Simulation summary

Compound & Symmetry & System & Method & Result \\
\hline
tetragonal MnRuSe$_{2}$ & P$\bar{4}$m2 & at 300 K & r2SCAN+rVV10 & frequency at which the normalised accumulated lattice thermal conductivity reaches 50% 44 1/cm; frequency at which the normalised accumulated lattice thermal conductivity reaches 90% 92 1/cm \\
1T-ZrSe$_{2}$ & - & - & r2SCAN and r2SCAN+rVV10 & optical permittivity ε$_{opt}$ 10.6; ε$_{ion}$ 29.5; RI 3.26; Δn 1.012; below-bandgap Fresnel reflectance 0.282; electronic polarizability α$_{e}$ 14.0 Å³ per formula unit \\